Computed values

| crystal | symmetry | case | functional | remark | result |
|---|---|---|---|---|---|
| amorphous Ga-Zn mixed oxide with a molar Ga-to-Zn ratio of 1:1 | - | O atom (bonded to 1 Ga and 3 Zn; 3.93 Å from the defect) at interstitial H (charge -1; as a hydroxyl; nearest metals Ga at 2.4 Å, Ga at 2.5 Å, Zn at 2.5 Å, Ga at 2.7 Å and Ga at 2.9 Å) | HSE06 on r2SCAN geometries | such values missed their lab check; a learned potential made the glass; metals trap two of the electrons, and in HSE06 such forms are almost never as stable as charge +1; includes a lasting rearrangement of the glass; the sign means little, as η is near 1 | C_Q(¹⁷O) 3.48 MHz |
| interstitial O2 in a-InGaZnO4 | - | charge -2, as a peroxide ion, with O bonded to In at 2.24 Å, In at 2.29 Å, and O bonded to Ga at 1.92 Å, In at 2.23 Å | DFT (r2SCAN) | a learned potential made the glass | O–O bond length 1.491 Å; highest harmonic vibrational frequency of the defect atoms (host fixed) 843 cm-1; average Bader charge of those O atoms -0.70 e |
| solid Pr(C5HMe4)3 (C5HMe4 has SMILES Cc1c(C)c(C)[cH-]c1C) | - | molecular crystal in the R-3 structure, primitive cell of 2 formula units | r2SCAN+rVV10//rev-vdW-DF2 | the same calculation in rev-vdW-DF2 missed its lab check on differences between like compounds; melting and decomposition are ignored | log10 of the vapor pressure in Pa at 25 °C -9.9; log10 of the vapor pressure in Pa at 200 °C 0.1; log10 of the vapor pressure in Pa at 250 °C 1.8; log10 of the vapor pressure in Pa at 300 °C 3.1; equilibrium sublimation temperature at p = 1 Torr 536 K |
| vapor-phase conversion of Si(OCH3)4 and BH3 into SiH(OCH3)3 and BH2OCH3 by exchange of ligands | - | - | CCSD(T)//ωB97X-D3(BJ) | not checked against measurements | molar reaction enthalpy ΔrH at T = 298 K -30.5 kJ/mol |
| zinc blende SiGe | F-43m | Ni_Si, ordered compound, not a random alloy, M_tot(q = 0) = 2 μB, M_tot(q = -1) = 1 μB | HISS | the same atoms are lower as another defect; the spin is unsure; such values missed their lab check | vertical optical emission energy, conduction band to defect, charge 0 before capture 0.77 eV; optical ionization energy (vertical) for electron detrapping from charge -1 1.07 eV; vertical luminescence energy for valence-band hole capture, initial defect charge -1 0.28 eV; vertical optical ionization energy, hole to the valence band, initial charge state 0 0.58 eV |
| clean Si0.75Ge0.25(001)-(2×1) at the in-plane lattice constant of Si (−1.0% strain) | - | reaction SiH3CH3(g) → SiH2CH3* + H* (dissociative adsorption) at the two atoms of one dimer (bare Si and bare Si), surface cell area 2.36 nm² | transition-state theory on HSE06-D3(BJ)//r2SCAN+rVV10 | r2SCAN+rVV10 missed its lab check on barriers; one random arrangement of the alloy | log10 of the reaction rate per free site in s⁻¹ from the gas at 1 Torr and 400 °C 3.9; log10 of the reaction rate per free site in s⁻¹ from the gas at 1 Torr and 600 °C 3.5; log10 of the reaction rate per free site in s⁻¹ from the gas at 1 Torr and 800 °C 3.3; log10 of the reaction rate per free site in s⁻¹ from the gas at 1 Torr and 1000 °C 3.2; log10 of the rate constant in s⁻¹ from the adsorbed state at 400 °C 9.1; log10 of the rate constant in s⁻¹ from the adsorbed state at 600 °C 9.9 |
| Al(CH3CH(CH2)CH3)3* + Ti(CH3)Cl3* → Al(CH3CH(CH2)CH3)3Cl* + Ti(CH3)Cl2* on the Al-terminated γ-TiAl(110) surface | - | - | optB88-vdW//rev-vdW-DF2 | the same calculation in rev-vdW-DF2 missed its lab check; the saddle is only one stage's, and another may be higher; DFT didn't follow the whole path | activation energy relative to the separately adsorbed reactants 0.36 eV |
| α-quartz SiO2(0001) with 9.7 geminal silanols per nm², after adsorbing 4.2 HCl per nm² | - | 1.44 nm² cell | r2SCAN+rVV10 | - | mean net atomic charge (Bader) before modification, surface Si that gains 1 added Cl neighbours 3.35 e; Q_Bader (mean, after modification) of surface Si bonded to 1 added Cl 3.29 e; mean d(Si–O) of intact back bonds, pre-modification, surface Si receiving 1 added Cl 1.620 Å; mean Si–O back-bond length after modification, intact back bonds of surface Si bonded to 1 added Cl 1.609 Å |
| the gas-phase ion-pair formation e⁻ + HNEt2 → CH3CH2NHCH2CH2⁺ (rearranged) + H⁻ + e⁻ | - | parent molecule: diethylamine | PBE0-D3(BJ)//ωB97X-D3(BJ) | not checked against measurements | thermodynamic threshold energy at 0 K 8.37 eV |
| zinc blende GaP | F-43m | Ru_Ga, M_tot = 2 μ_B at q = -1, M_tot = 3 μ_B at q = -2 | hybrid DFT (HSE06) | the spin is unsure; such values missed their lab check | ΔE_rel at q = -1, initial geometry q = -2 0.18 eV; Huang–Rhys factor on the q = -1 potential energy surface, starting from the q = -2 structure 8.9; effective vibrational energy ħΩ of the charge -1 state along the -1/-2 configuration coordinate 18 meV; ΔE_rel at q = -2, initial geometry q = -1 0.17 eV; Huang–Rhys factor on the q = -2 potential energy surface, starting from the q = -1 structure 8.7; effective vibrational energy ħΩ of the charge -2 state along the -1/-2 configuration coordinate 18 meV |
| monoclinic HfO2 | - | C_O-Mg_Hf associate, charge +2, at a 3-fold site of O, C1 symmetry, atom: the defect's C, with 2 O, 1 Mg and 2 Hf as neighbours | DFT (r2SCAN) | - | largest wavenumber from the one-atom partial Hessian (rest of the lattice frozen) 1059 cm-1; ν̃_E (intermediate-stiffness axis, all other atoms fixed) 889 cm-1; ν̃_E (softest axis, all other atoms fixed) 528 cm-1 |
| c-In2O3 | - | W_i | r2SCAN with HSE06 band edges | a lower state may be missing; spin-orbit coupling matters here, and is left out; less sure for a partly filled d or f shell; an unsure finite-size correction; the host's gap may be too narrow | E(5+/4+) - E_VBM 1.56 eV; E_CBM - E(5+/4+) 1.04 eV |
| reaction cyclo[C(CHCH2)CCHCHCH]* → cyclo[C(CH)CCHCHCH]* + CH2* on Si-terminated IrSi(011) (axes b < a < c) | - | - | harmonic transition-state theory on RPBE//rev-vdW-DF2 | - | log10 of the forward rate constant in s⁻¹ at 200 °C 1.3; log10 of the forward rate constant in s⁻¹ at 300 °C 3.5; log10 of the forward rate constant in s⁻¹ at 400 °C 5.1; log10(k_rev/s⁻¹) at 300 °C, per site at unit coverages 4.3 |
| reaction CHNH* → CH* + NH* on Mo/Si-terminated tetragonal MoSi2(110) | - | - | harmonic transition-state theory on rev-vdW-DF2 | this method missed its lab check on barriers | log10 of the forward rate constant in s⁻¹ at 200 °C 1.6; log10 of the forward rate constant in s⁻¹ at 300 °C 3.7; log10 of the forward rate constant in s⁻¹ at 400 °C 5.2; log10(k_rev/s⁻¹) at 300 °C, per site at unit coverages -6.3 |
| Mo adatom on freestanding monolayer 2H-MoS2 under 2% biaxial tensile strain | - | - | rev-vdW-DF2 | the same atoms are lower as another defect; not checked against measurements | binding energy of the free neutral atom to the sheet (positive if bound) 2.30 eV |
| O(2×2)/Ru(0001) surface with hcp-site O at 1/4 ML coverage | - | surface Ru atom (bonded to 9 Ru, and to C of the adsorbate; 1.1 Å below the adsorbate-free surface's top heavy atom) beside intact adsorbed CO, surface concentration Γ = 0.99 nm⁻² | r2SCAN+rVV10 | - | minimum bond distance r_min(Ru–Ru) 2.65 Å; max. Ru-Ru bond distance 2.71 Å; surface–adsorbate Ru–C bond length 1.89 Å |
| a-InGaZnO (In:Ga:Zn = 2:1:2) | - | In atom (bonded to 5 O at 2.05 to 2.31 Å), defect-free, melt-quenched sample 1 | r2SCAN with semicore states | such values missed their lab check, which had only other elements; a learned potential made the glass | ¹¹⁵In quadrupolar coupling constant C_Q -123 MHz |
| WSi2 | I4/mmm | P on Si's site at the stacking fault on (110), with a shift of 1/4[1-11] | RPBE on r2SCAN geometries | not checked against measurements | segregation energy at the site closest to the fault plane (negative = bound) 0.197 eV; E_seg at the most stable site near the fault, negative for binding 0.032 eV |
| Mo(C2H4)I3(a) → MoI3(a) + C2H4(a) on the molybdenum (110) surface | - | - | harmonic transition-state theory on optB88-vdW//rev-vdW-DF2 | the same calculation in rev-vdW-DF2 missed its lab check on barriers; a bond is so stretched that an adsorbate may be little more than its pieces; the barrier may be far too high, as the path may not begin at the reactant's lowest pose; only an estimate, as no saddle converged | log10(k_rev/s⁻¹) at 300 °C, per site at unit coverages 5.2 |
| I-substituted TaSi2(10-12) (Si-terminated, one Si → I, site depth 0.4 Å) | - | iodine relaxes away from the ideal site | BEEF-vdW on rescaled rev-vdW-DF2 geometries | the same calculation in rev-vdW-DF2 missed its lab check on pure metals | formation energy of substitutional I on the Si site relative to HI(g) − 1/2 H2(g) and Si(s) -1.11 eV; segregation energy relative to the equivalent site 4.2 Å below the surface (negative if this site is favored) -5.15 eV |
| product complex of the gas-phase ligand exchange Pt(MeCp)(CH3)3 + AlCl3 → Pt(MeCp)(CH3)2Cl + Al(CH3)Cl2 | - | spin-zero state | ωB97X-D3(BJ) | - | ΔS with respect to the free reactants at 298 K and 1 bar -186.3 J/(mol K); Hirshfeld charge of the first reactant fragment 0.27 e |
| dissociation of SnOBr2 into SnOBr and Br in the gas phase | - | - | PBE0-D3(BJ)//ωB97X-D3(BJ) | not checked against measurements | BDE(0 K) 2.30 eV |
| the reaction ScI3* + AlCl2* → AlCl2I* + ScI2* on Al/Sc-terminated Al3Sc(111) | - | - | optB88-vdW//rev-vdW-DF2 | this method puts whole depositions too far uphill | ΔrE for separately adsorbed species 0.81 eV |
| one Al atom on substrate-free monolayer 1H-WSe2 with one vacant W site | - | adsorbed from above, 80-atom sheet supercell | r2SCAN+rVV10 | - | highest occupied eigenvalue aligned to the electrostatic vacuum potential on the atom's side -5.20 eV; ε_LUMO relative to E_vac on the atom's side -4.65 eV |
| an O vacancy near the interface of orthorhombic Hf0.5Zr0.5O2(100) on amorphous SiO2 | - | 0.7 Å into the orthorhombic Hf0.5Zr0.5O2 from interface 1, at a site bonded to 1 Hf + 1 Zr | hybrid DFT (HSE06) | one site in one model | net spin magnetic moment in charge state 0 0.00 Bohr magnetons; shortest Zr–Hf separation across the vacancy, charge state 0 3.31 Å |
| gas-phase ligand exchange CuCl + Al(N(CH3)2)3 → Cu(N(CH3)2) + Al(N(CH3)2)2Cl | - | - | ωB97M-V//ωB97X-D3(BJ) | not checked against measurements | molar reaction enthalpy ΔrH at T = 298 K 71.3 kJ/mol; Gibbs free energy change for the reaction at 100 °C and 1 bar 58.1 kJ/mol; Gibbs free energy change for the reaction at 200 °C and 1 bar 54.3 kJ/mol; Gibbs free energy change for the reaction at 300 °C and 1 bar 50.5 kJ/mol; Gibbs free energy change for the reaction at 400 °C and 1 bar 46.7 kJ/mol |
| a free-standing (101) film of 8 cation layers cut from polar orthorhombic (Pca21) ZrO2 | - | polar axis c, 1×2 cell, with 3 × (F⁻ added on the positive face and O replaced by F on the negative face) per 74 Å² cell | r2SCAN+rVV10 | not checked against measurements | mean bond length of F bound to 1 cation (at the polarization's positive face) 1.92 Å; mean Bader charge of F bound to 1 cation (at the polarization's positive face) -0.71 e; ⟨M–F⟩ bond length of 2-coordinated F at the positive polar (P⁺) termination 2.23 Å; mean Bader charge of 2-coordinate fluorine at the positively polarised face -0.78 e; ⟨M–O⟩ bond length of 2-coordinated O at the positive polar (P⁺) termination 2.01 Å; mean Bader charge of 2-coordinate oxygen at the positively polarised face -1.26 e |
| beta-Si3N4 | P6_3/m | Pt_i, M_tot = 1 μ_B at q = +1, M_tot = 0 μ_B at q = 0 | hybrid DFT (HSE06) | other motions may carry the capture; the carrier changes its orbital on the way; one vibration describes it poorly; such barriers missed their lab check, and real ones can be far lower | Marcus barrier for electron capture in charge state +1 1.43 eV |
| NH3/hydroxylated wz-ZnO(0001) with a bridging OH coverage of 5.6 nm⁻² | - | molecularly adsorbed at 0.92 per nm² | RPA@PBEsol//r2SCAN+rVV10 | not checked against measurements; the slab has an unscreened polarization field; a bond of the surface opens | adsorption energy (negative if bound) -0.91 eV |
| F_O defect in a-In-Ga-O (In/Ga = 1/2) | - | site: O, original coordination: 2 Ga (1.81, 1.86 Å) + 1 In (2.06 Å), Fermi level: CBM, reference states: ½F2 and ½O2 | HISS | a learned potential made the glass; not checked against measurements; one site in one model | E^f (q = +1) 0.25 eV |
| HF adsorbate on Si(111) with a complete Si–CH3 termination layer | - | molecularly adsorbed at 0.87 per nm² | ωB97M-V//r2SCAN+rVV10 | not checked against measurements | adsorption energy (negative if bound) -0.12 eV |
| interstitial S inside the layer in free-standing monolayer 1T-PtS2 | - | - | hybrid DFT (HSE06) | the same atoms are lower as another defect; such values missed their lab check | E(+/0) - E_VBM 0.87 eV; E_CBM - E(+/0) 1.82 eV; CTL (+1/0) w.r.t. vacuum -6.15 eV; E(0/-) - E_VBM 2.16 eV; E_CBM - E(0/-) 0.53 eV; CTL (0/-1) w.r.t. vacuum -4.85 eV |